Mo at the Σ11 (113)[1-10] symmetric tilt grain boundary in fcc Cu, substituting for Cu 2.2 Å from the boundary plane, one solute atom per 0.85 nm²
functional: r2SCAN meta-GGA
remark: this method missed its lab check
dopant or impurity segregation energy, bulk Cu substitutional site as zero (negative if trapped): -0.12 eV

the gas-phase reaction Lu(NH2)3 → Lu(NH2)2 + NH2
functional: a collision-limit estimate on r²SCAN-D4//PBE0-D3(BJ)
remark: not checked against measurements
upper limit of log10 k∞ (k∞ in s⁻¹) at 200 °C: -23.9
upper limit of log10 k∞ (k∞ in s⁻¹) at 300 °C: -16.5
upper limit of log10 k∞ (k∞ in s⁻¹) at 400 °C: -11.3

aqueous conversion of [Zn(C6H5O2)(H2O)4]⁺ (octahedral, singlet, ligand bound by 1 phenolic O and 1 phenolic OH, protonated at coordinated phenolic O) to [Zn(C6H5O2)(H2O)5]⁺ (octahedral, singlet, ligand bound by 1 phenolic O, protonated at phenolic O), balanced by liquid water; ligand, in any protonation state: catecholate
functional: ωB97M-V/SMD//B3LYP-D4 with 12 explicit outer waters and a learned potential's vibrations
remark: not checked against measurements; unsure by about 10 kJ/mol
standard Gibbs free energy change at 25 °C: 26.0 kJ/mol

the reaction CHC(CF3)O* → CC(CF3)O* + H* on Ir(111)
functional: harmonic transition-state theory on rev-vdW-DF2
remark: this method missed its lab check on barriers
200 °C forward rate constant, log10(k/s⁻¹): 8.2
300 °C forward rate constant, log10(k/s⁻¹): 9.1
400 °C forward rate constant, log10(k/s⁻¹): 9.7
common logarithm of the rate constant of the back reaction in s⁻¹ per site, at 300 °C and unit coverages: 8.7

substitutional Mg atom in the top layer of W(110)
functional: BEEF-vdW on rescaled rev-vdW-DF2 geometries
remark: the same calculation in rev-vdW-DF2 missed its lab check on pure metals
substitution energy E_sub (Mg on the W site, elemental solid reference states): -0.15 eV
E_seg (vs. equivalent site 4.4 Å deep, negative when this site is preferred): -1.41 eV

InP (F-43m) with Cd on 3.12% of the In sites (6.1×10²⁰ cm⁻³), periodic array of neutral dopants, at the undoped r2SCAN+rVV10 lattice, no spin-orbit coupling
functional: HSE06 on r²SCAN geometries
remark: this method missed its lab check
ΔE_BM (pristine host, rigid-band model, equal hole density): 0.337 eV
optical hole mass with E_F shifted rigidly in the undoped host bands to give the same hole count: 0.496 m_0
bare plasma energy for the same number of holes in the rigid bands of the undoped host: 1.31 eV

isolated slab with 7 metal-atom layers built from bulk P21/c Hf0.5Zr0.5O2 in the (100) orientation, Hf/Zr/Hf/Zr plane sequence, bare faces
functional: r²SCAN+rVV10
remark: not checked against measurements
ECoN in cation layer 1 (numbered from the side with the higher vacuum level): 5.2
ECoN in cation layer 2 (numbered from the side with the higher vacuum level): 6.7
ECoN in cation layer 3 (numbered from the side with the higher vacuum level): 6.8
ECoN in cation layer 4 (numbered from the side with the higher vacuum level): 6.8
ECoN in cation layer 5 (numbered from the side with the higher vacuum level): 6.8
ECoN in cation layer 6 (numbered from the side with the higher vacuum level): 6.8

CaMgPd (Pnma), r2SCAN-relaxed structure, b < a < c
functional: r²SCAN + spin-orbit coupling + Boltzmann transport with a constant mean free path
remark: not checked against measurements
orbital MR (B ⊥ I, Bλ = 100 T nm, three-axis average): 4.6 %
orbital MR (B ⊥ I, Bλ = 1000 T nm, three-axis average): 84 %
orbital Δρ/ρ (B ∥ I, three-axis average, Bℓ = 100 T nm): 1.5 %
orbital Δρ/ρ (B ∥ I, three-axis average, Bℓ = 1000 T nm): 18 %

interstitial O2 in an amorphous In–Ga–Zn oxide with atomic ratio In:Ga:Zn = 2:1:3, charge 0, as a triplet O2 molecule, with O bonded to In at 2.63 Å, and O bonded to no metal
functional: r2SCAN meta-GGA
remark: a learned potential made the glass
length of the O-O bond: 1.227 Å
largest harmonic vibrational wavenumber with only the defect atoms free to move: 1420 cm⁻¹
average partial charge of that oxygen from Bader analysis: -0.12 e

MgBr⁻ + NH2 channel of dissociative attachment to MgBr(NH2) in the gas phase
functional: ωB97M-V//ωB97X-D3(BJ)
remark: not checked against measurements
thermochemical threshold at 0 K: 1.89 eV

reaction Rh(C2H4)2(Cp)* → Rh(cyclo[CCHCHCHCH])(C2H4)2* + H* on Rh(111) precovered with 12.7 H per nm², surface cell area 1.57 nm²
functional: optB88-vdW//rev-vdW-DF2
remark: the same calculation in rev-vdW-DF2 missed its lab check on clean surfaces' barriers
energy barrier for the surface reaction from the adsorbed initial state: 0.39 eV
change in apparent activation energy relative to the clean surface, both measured from the gas phase: 0.07 eV

methylated a-SiO2 (SiOCH model) with 2.8 Si-CH3 and 1.4 OH per nm², reaction O-H* + MoCl5 → O-MoCl4* + HCl at a full inhibitor layer of acetic acid (bound by AcOH + OH* → C2H3O2* + H2O; 0.7 per nm²), supercell area 1.45 nm², p_gas = 10 Pa
functional: transition-state theory on r²SCAN+rVV10
remark: not checked against measurements; one patch of a glass that a learned potential made; the slab may have a lower form; with estimated vibrations
lg(A/s⁻¹) for the forward reaction of the adsorbed reactant, T = 400 °C: 11.8
common logarithm of the forward reaction rate coefficient (per second, from the adsorbed state) at 400 °C: -3.1